r²SCAN gives an ordered alloy with Cr on 1 of 16 Ru sites in Ru (elemental ruthenium) [P6₃/mmc, hexagonal] (Ru₁₅Cr (P-6m2), uncharged cell) a mean a-axis lattice parameter in terms of the host cell of 2.698 Å, an average lattice parameter c referred to the host unit cell of 4.265 Å and a Cr magnetic moment of 2.02 μB.

rev-vdW-DF2 predicts that the reaction CH3OH* → CH2OH* + H* on Mo(110) precovered with 2.3 acac per nm² (1.75 nm² cell, acac: acetylacetonate) (remark: this method missed its lab check on clean surfaces' barriers; the layer has a lower arrangement that the search missed; the barrier may be too high, as the path starts above the reactants' lowest state; any barrier to entering the layer is left out) has a TS energy vs. gas-phase reactant of 0.26 eV.

PBEsol ΔSCF on HSE06 geometries predicts that an added N atom (bonded to 1 H at 1.00 Å, 1 Ga at 1.88 Å, 1 Al at 1.90 Å and 1 Zn at 1.95 Å; 0.4 Å into the amorphous Al2O3 from the interface) at an O vacancy with added NH (charge 0; at the interface) in a stack of amorphous Al₂O₃/amorphous InGaZn₄O₇ heterostructure (remark: atoms' shifts narrowly missed their lab check; one small model of the interface; includes a wider rearrangement of the stack; atoms move off their sites) has a core-level N 1s binding energy (on a scale that puts the mean O 1s line of the amorphous Al2O3 at 531 eV, calibrated to one measured line of each element) of 397.46 eV.

HSE06 on r²SCAN geometries predicts that a Ga atom (bonded to 4 O at 1.81 to 1.88 Å) (the lower in coupling of 2 such) in a-In-Ga-O (cation ratio In:Ga = 1:5) (quenched structure 6, no defects) (remark: such values missed their lab check; a learned potential made the glass; the sign means little, as η is near 1) has a ⁷¹Ga quadrupole coupling constant (C_Q) of -12.6 MHz.